DFT results

With r2SCAN+rVV10 on r2SCAN geometries, we obtain for cleavage through a sheet of Ge on Si sites in the (111) plane of Si in Fd-3m (1.95 Ge per nm² or 1 per 4 primitive cells of the plane, neutral cell, cut between atomic planes 2.36 Å apart) (remark: not checked against measurements; may depend on the slab's thickness; less certain, as the guest may lift the face's reconstruction) a change in relaxed work of separation per Ge atom (bulk-to-surface segregation energy, negative if embrittling) of -0.21 eV, a change in relaxed work of separation ΔW_sep/W_sep,0 relative to the pure crystal of -2.0 % and an energy per unit cross-sectional area to cleave into two relaxed surfaces of 3.23 J/m².